First-principles data

According to rev-vdW-DF2, the band of the Hf-N stretch of N bonded to two C and Hf (one mode per cell) at the reacting site after the step (O)2Hf(NEtMe)2* + H2O → (O)2Hf(NEtMe)(OH)* + HNEtMe (earlier: Hf(NEtMe)4 binds at O-H and loses NEtMe as HNEtMe, then the grafted group loses NEtMe as HNEtMe to another O-H) on a-SiO2 terminated by OH at an areal density of 4.1 nm⁻² (1.5 nm² supercell) (remark: not checked against measurements; one small patch, and a learned potential made the glass; the product may have lower forms; less sure, as it couples to atoms that were held) has an integrated IR absorption intensity per cell, polarised along the surface normal of 0.6 km/mol. At the rev-vdW-DF2 level, the band of the rock of CH3 bonded to C (mixed with the rock of CH2 bonded to two C; rock of CH2 bonded to C and Si; one mode per cell) at the reacting site after the step Si-H* + Si(nPr)Cl3 → Si-Si(nPr)Cl2* + HCl on Si(100)-(2×1) with the dangling bond of each dimer atom saturated by H (1.2 nm² supercell) (remark: not checked against measurements; the product may have lower forms) shows an integrated IR absorption intensity per cell, polarised along the surface normal of 0.9 km/mol. At the DFT (PBEsol) level, the band of the scissor of NH2 bonded to Hf (one mode per cell) at the reacting site before the step N-Hf(NH2)(NEtMe)2* + NH3 → N-Hf(NH2)2(NEtMe)* + HNEtMe (earlier: Hf(NEtMe)4 binds at N-H and loses NEtMe as HNEtMe, then NH3 replaces the grafted group's NEtMe with NH2, releasing HNEtMe) on β-Si3N4(0001) (NH2: 6.0 nm⁻², NH: 6.0 nm⁻²) (1.5 nm² supercell) (remark: not checked against measurements; rough, from few k-points) shows an in-plane infrared intensity I_x + I_y per cell of 25 km/mol.